Computed values

PdAg3 (P63/mmc) by HSE06 => DOS near E_F (about ±0.2 eV) 0.245 states/eV per atom
Ga4PBiSb2 (Pmm2) by LDA => lowest q = 0 optical phonon frequency ν_opt (minus sign if imaginary) 38.88 cm-1
TiNi5 (Cmmm) by vdW-DF-C09 => DOS near E_F (about ±0.2 eV) 1.047 states/eV per atom
CaAuHg3 (I4mm) by r2SCAN+D3(BJ)-ATM => formation energy from the elements -0.3 eV per atom
Sc2GaAlN4 (P4/mmm), +2.4% biaxial strain in the (001) plane by WC => calculated direct gap E_g,dir 0.717 eV
LaLu2F3At6 (Cm) by PET-MAD-S 1.6+D3(BJ) (machine-learned potential) (remark: without LO-TO splitting) => highest phonon wavenumber at q = 0 (without LO–TO splitting) 288 cm-1
AuNiIn (F-43m), using the AuAgIn cell parameters by BEEF-vdW (remark: without LO-TO splitting) => highest phonon wavenumber at q = 0 (without LO–TO splitting) 102 cm-1
3R-MoSe2 (R3m), under uniaxial strain of +0.5% in the [1-100] direction by HSE06+D3 => average volume per atom 20 Å³ per atom
TiTe2 (R3m) by rVV10 => lowest q = 0 optical phonon frequency ν_opt (minus sign if imaginary) 63.97 cm-1
KNaCdSnS4 (I-4) by MS0 => m_e* 0.34 m₀
MgBeCu2F8 (P-1) by HISS => calculated bandgap energy 6.1 eV
B4P2AsSb (P-4m2) by r²SCAN => lattice parameter along the a axis 3.368 Å, lattice constant c 9.605 Å, density 4.600 g/cm3, ⟨d_NN⟩ 2.035 Å, minimum first-shell coordination distance d_min of B 1.994 Å, maximum first-shell bond length around boron 2.207 Å